At the r2SCAN+rVV10 level, orthorhombic Bi2SiO5 (110)/cubic Si (110), coincidence cell 2 shows a work of separation of 2.16 J/m², a shortest distance across of 1.66 Å and an interface dipole of -1.48 eV. According to r2SCAN+rVV10 with HSE06 band edges, Fddd BaAu2P4(111) on Cmcm Ta3N5(001) has a valence offset (film less substrate) of 1.26 eV and a conduction offset (film less substrate) of -0.208 eV. According to r2SCAN+rVV10, Imma Zn2SnO4(010) [spinel (110)] on F-43m GaSb(110) has a work of separation of 1.56 J/m², a shortest distance across of 1.86 Å and an interface dipole of -0.399 eV. At the HSE06 + SOC level, the interface of GaSb with Al0.0625Ga0.9375Sb grown on GaSb(001) shows an electron barrier from the first layer into the second of 0.0184 eV, a hole barrier from the first layer into the second of 0.0323 eV, a computed first layer's gap of 0.589 eV and a computed second layer's gap of 0.640 eV. According to r2SCAN+rVV10, Fm-3m Ag(110) on P6/mmm La10Si8O3(10-10) has a work of separation of 1.81 J/m², a shortest distance across of 2.55 Å and a contact potential of 1.25 eV. At the r2SCAN+rVV10 level, Fm-3m LuN(100) on P21/c TaON(100) shows a work of separation of 0.958 J/m², a shortest distance across of 2.29 Å and an interface dipole of -1.44 eV. According to r²SCAN, TaNb (Cmmm) has a volume of 18 Å³/atom. According to r2SCAN+rVV10, orthorhombic KAuO2 (010)/tetragonal CuGaSe2 (101) has a work of separation of 0.355 J/m², a shortest distance across of 2.02 Å and an interface dipole of -1.95 eV. At the r2SCAN+rVV10 level, orthorhombic CoB (001)/fcc Cu (111), coincidence cell 2 shows a work of separation of 3.47 J/m², a shortest distance across of 2.05 Å and a contact potential of -0.0759 eV. At the r²SCAN level, SiGe (100) with a Pb overlayer shows an interface energy of 0.687 J/m². According to r2SCAN+rVV10, hexagonal Mg (0001)/hexagonal SrAgP (10-12), coincidence cell 2 has a shortest distance across of 2.64 Å and an interface dipole of 0.795 eV. At the r2SCAN+rVV10 level, tetragonal HfSiS (001)/cubic ZrRh3 (100) shows a work of separation of 2.24 J/m², a shortest distance across of 2.22 Å and a contact potential of -0.0227 eV. At the r2SCAN+rVV10 level, Al2Pd5Ho (I4/mmm, no. 139) shows a work of adhesion to Cu(001) by r2SCAN+rVV10 of 3.05 J/m². According to r2SCAN with HSE06 band edges, Cu3Ir/amorphous ZrO2 (remark: a learned potential made the glass; doubtful) has a hole barrier of 3.81 eV. At the r2SCAN+rVV10 level, P-3m1 CaMg2As2(0001) on P63/mmc Al5C3N(0001) shows a work of separation of 0.693 J/m², a shortest distance across of 2.43 Å and an interface dipole of 0.175 eV. According to r2SCAN+rVV10 with HSE06 band edges, tetragonal YPO4 (100) contacted by tetragonal Ti5Si4 (100) (remark: this method failed a lab check: a barrier's change between two metals on one substrate) has an electron barrier of 2.72 eV and a hole barrier of 5.15 eV.